DD-PBE0 on HSE06 geometries gives interstitial Rh in diamond cubic Si (space group Fd-3m) (charge 0, spin 1/2, about C2v symmetry, nucleus: Si with 4 Si at 2.34 to 2.36 Å, 4.84 Å from the atom with the most spin, mean of 2 alike) (remark: sensitive to the k-mesh; the isotropic part lacks core polarization) an isotropic ²⁹Si hyperfine coupling a of 3.71 MHz and an axial ²⁹Si hyperfine coupling b (A∥ = a + 2b) of 0.20 MHz.
HSE06 gives a vacancy–fluorine defect pair (V_N–F_O) in sinoite (disilicon dinitride oxide) (charge -1, spin 1/2, about C1 symmetry, nucleus: Si with 1 O at 1.63 Å and 3 N at 1.72 to 1.73 Å, 2.99 Å from the atom with the most spin) (remark: the isotropic part lacks core polarization) an isotropic ²⁹Si hyperfine coupling a of -33.0 MHz and an axial ²⁹Si hyperfine coupling b (A∥ = a + 2b) of -1.99 MHz.